Formula; Case; Method; Remark; Result
InGaZnO₄ (space group R3m) with 6.25% Si substitution on the In sublattice (7.7×10²⁰ cm⁻³); ordered uncharged dopants in a crystal with separate gallium and zinc layers, r2SCAN-optimized lattice of the undoped material, spin-orbit effects ignored; TASK on r2SCAN geometries; not checked against measurements; Fermi level above the conduction band edge (undoped host with as many electrons in jellium) 0.925 eV
crystalline InGaZnO₄ (R3m) at a substitutional Hf doping level of 1.4×10²¹/cm³ (Ga-site fraction 11.1%); ordered uncharged dopants in a crystal with separate gallium and zinc layers, r2SCAN-optimized lattice of the undoped material, spin-orbit effects ignored; LAK on r2SCAN geometries; not checked against measurements; "Fermi level above the conduction band edge (undoped host with as many electrons in rigid bands) 1.309 eV; density of states at the Fermi level (undoped host with as many electrons in rigid bands) 2.1e+21 per eV per cm³"
ZnO (P63mc) with Nb on 6.25% of the Zn sites (2.6×10²¹ cm⁻³); periodic array of neutral dopants, at the undoped r2SCAN lattice, no spin-orbit coupling; TASK on r2SCAN geometries; not checked against measurements; Fermi level above the conduction band edge (undoped host with as many electrons in jellium) 1.741 eV
crystalline InGaZnO₄ (R3m) at a substitutional Si doping level of 3.1×10²¹/cm³ (Zn-site fraction 25%); ordered uncharged dopants in a crystal with separate gallium and zinc layers, r2SCAN-optimized lattice of the undoped material, spin-orbit effects ignored; r2SCAN; not checked against measurements; Fermi level above the conduction band edge (undoped host with as many electrons in jellium) 2.722 eV
As-substituted 4H-SiC (P63mc, 2.08% of Si atoms replaced, dopant density 1.0×10²¹ cm⁻³); neutral dopant in a periodic supercell, quasi-cubic site with 4 C neighbors, undoped r2SCAN lattice parameters, 3m site symmetry, without SOC; r2SCAN; "not checked against measurements; another form is close in energy, and other methods may prefer it"; "Fermi level above the conduction band edge (undoped host with as many electrons in rigid bands) 0.331 eV; density of states at the Fermi level (undoped host with as many electrons in rigid bands) 6.6e+21 per eV per cm³"
β-Ga₂O₃ (C2/m) with 2.78% F occupancy of the O sublattice (N_F = 1.6×10²¹ cm⁻³); uncharged dopants in a regular array, each next to 3 gallium atoms (1 in tetrahedral positions), r2SCAN lattice as before doping, mirror-only site symmetry, SOC ignored; LAK on r2SCAN geometries; "not checked against measurements; another form is close in energy, and other methods may prefer it"; Fermi level above the conduction band edge (undoped host with as many electrons in jellium) 1.343 eV